Simulation summary

| formula | case | method | remark | C 1s BE shift (reference: mean peak position inside defect-free 4H-SiC) [eV] | C 1s initial-state shift with respect to the average binding energy in the interior of the 4H-SiC without the defect [eV] | core-hole relaxation contribution to the C 1s chemical shift vs. the defect-free 4H-SiC interior average [eV] |
|---|---|---|---|---|---|---|
| nitrided SiO2 on the polar faces of 4H-SiC | C atom (bonded to 4 Si at 1.94 to 1.96 Å; 1.2 Å from the defect's centre; 0.6 Å into the 4H-SiC from the interface at the C face (000-1) of 4H-SiC) at an O vacancy (charge 0; 0.6 Å into the amorphous SiO2 from the interface at the C face (000-1) of 4H-SiC) in a stack | PBEsol ΔSCF on HSE06 geometries | atoms' shifts narrowly missed their lab check; one small model of the interface; a lower structure may be missing | 0.97 | 0.94 | 0.03 |